Simulation summary

At the r²SCAN + SOC level, Ag$_2$BaGeSeS$_3$ in P1 (remark: The undoped crystal's own electrons and holes change the coefficient by 10 μV/K or more up to 10¹⁸ per cm³ at 900 K, and the second set's often at heavier doping and lower temperature too. Those values hang on the gap, and on giving electrons and holes the same relaxation time. r2SCAN usually makes a gap too narrow. HSE06 gives these bands a gap of 1.46 eV) shows a relaxation-time-normalized electrical conductivity of the undoped crystal at 600 K of 0.00050 ×10¹⁸ per Ω m s and a relaxation-time-normalized electrical conductivity of the undoped crystal at 900 K of 0.017 ×10¹⁸ per Ω m s. According to r2SCAN meta-GGA, Ir5Sn7 in I4mm has a superconducting Tc (mu* = 0.10) of 0.42 K and a superconducting Tc (mu* = 0.16) of 0.00 K. According to r2SCAN meta-GGA, Ta$_2$BaK$_2$O$_7$ in I4/mmm (remark: without LO-TO splitting) has a highest phonon wavenumber at q = 0 (without LO–TO splitting) of 818 1/cm. At the r2SCAN meta-GGA level, half-Heusler NiZrGe in F$\bar{4}$3m (remark: signs depend on the cell's orientation) shows an e14 coefficient of 0.49 C/m².